Computed values

Nb2Mo5 in C2/m, -1.5% biaxial strain in the (001) plane / HISS / computed band gap: 0.00 eV